Calculated properties

- cubic Ti-Mn-Fe compound Ti$_2$MnFe in Fm-3m, (1 1 0) slab, d$_{slab}$ = 6.2 Å: DFT (r2SCAN) (remark: doubtful) workfunction 4.51 eV
- BaPtAuBi2 in P21/m, (010) surface, 9.8 Å film: DFT (r2SCAN) surface energy 0.58 J/m²
- TiIr4Zn2Ga in P4/mmm, Hf substituting for Ti, 1 in 4: DFT (PBEsol) D(E) averaged from about 0.4 eV below to about 0.4 eV above E$_F$ 0.205 states/eV per atom
- monoclinic In$_2$AlGaSe$_4$ (indium aluminum gallium selenide) in Pm: DFT (r2SCAN) CBM effective mass 0.27 m_0
- ZrAg4, (001) film, about 14 Å thick ({110} on the underlying cubic axes), with Au for the outermost Ag: DFT (PBEsol) D(E) averaged from about 0.2 eV below to about 0.2 eV above E$_F$ 0.455 states/eV per atom
- monoclinic Fe-Pt-Ni compound Fe$_2$Pt$_4$Ni$_3$ in C2/m: EAM (force field) V/N 12.4 A^3/atom
- InAlGa2P3As in Pm: PBEsol+D3(BJ) CBM effective mass 0.10 m_0
- CaPd2Sn in P63/mmc, Pb substituting for Sn, 1 in 8: hybrid DFT (HSE06) substitution energy 0.64 eV